clean W(110), surface W atom (bonded to 10 W, and to F of the adsorbate; 0.1 Å above the adsorbate-free surface's top heavy atom; one of 4 alike) beside reacted CF3 (split into CF (on W) and 2 × F (on W)), surface concentration Γ = 0.88 nm⁻² by r2SCAN+rVV10 (remark: other products may be lower) => shortest bond length W-W 2.65 Å, longest bond length W-W 3.22 Å, bond length W-F (to the adsorbate) 2.12 Å